First-principles data

LDA run on CuTeSeCl (space group P21/c), sheet, 3 layers finished: electron affinity = 4.5 eV
PBEsol run on PdAs2O6 (11-20) surface (space group No. 162), film thickness 7.4 Å finished: electron affinity = 6.4 eV
HSE12 run on HgCu2GeS2Se2 (110) surface (space group No. 42), film thickness 11.2 Å finished: electron affinity = 5.5 eV
HSE12 run on Si4C3Ge (space group Pmc21), (010) surface, 11.3 Å film finished: electron affinity = 4.4 eV
HSE06 run on PtSnO4 (100) surface (space group No. 65), film thickness 9.8 Å finished: electron affinity = 7.5 eV
r2SCAN+D4 run on Ba4SbS2 (space group Cmcm), (110) surface, 8.9 Å film finished: electron affinity = 1.9 eV
r2SCAN run on ordered CdSn0.5Si0.5P2 (100) surface (space group No. 82), film thickness 8.6 Å finished: electron affinity = 4.1 eV
vdW-DF2 run on ordered Ga0.5Al0.5Se, two-dimensional crystal (remark: doubtful) finished: electron affinity = 3.2 eV
HSE03 run on GaAl4Sb5 (space group I-4m2), (100) surface, 6.5 Å film finished: electron affinity = 4.7 eV
TM run on CaI2, Br_I in a sheet, 1 out of 24 finished: electron affinity = 2.7 eV
PBEsol run on ZrSe2I2, sheet finished: electron affinity = 4.5 eV
r2SCAN+D3(BJ) run on PtSn2S6 (space group No. 12), two-dimensional crystal, 2-layer finished: electron affinity = 4.9 eV
r2SCAN+D3(BJ)-ATM run on TeSe2, sheet finished: electron affinity = 5.1 eV
LDA run on Tl2SeCl2Br4 (101) surface (space group No. 87), film thickness 17.4 Å finished: electron affinity = 4.9 eV
HISS run on SnPb3Se4 (100) surface (space group No. 139), film thickness 15.2 Å finished: electron affinity = 3.6 eV
HSE06@PBE run on ordered In0.75Ga0.25Se0.5S0.5 (space group No. 6), two-dimensional crystal, 1 monolayer (remark: doubtful) finished: electron affinity = 4.2 eV
WC run on Sr5Sn2, (001) film, about 8 Å thick, with Pb for the outermost Sn finished: electron affinity = 2.9 eV
HSE06 run on FrNa2P (space group Pmmn), (100) surface, 5.0 Å film finished: electron affinity = 1.8 eV
r2SCAN run on CuAcF6 (11-20) surface (space group No. 166), film thickness 10.7 Å finished: electron affinity = 7.9 eV
LDA run on Hg3STe2 (100) surface (space group No. 44), film thickness 6.7 Å finished: electron affinity = 4.3 eV
PBEsol run on Bi2CaLi2Na2 (11-20) surface (space group No. 166), film thickness 9.9 Å finished: electron affinity = 3.1 eV
HSE06 run on Bi2Sc2Sb2Te9, neutral Sb_Sc (site 1 of 2) in a sheet, 30-atom supercell (remark: doubtful) finished: electron affinity = 4.1 eV
HISS+SOC run on InGaSeTe (space group P63mc), sheet, 2 layers (remark: doubtful) finished: electron affinity = 4.2 eV
HSE12 run on BaTeSe2 (001) surface (space group No. 15), film thickness 3.6 Å finished: electron affinity = 3.0 eV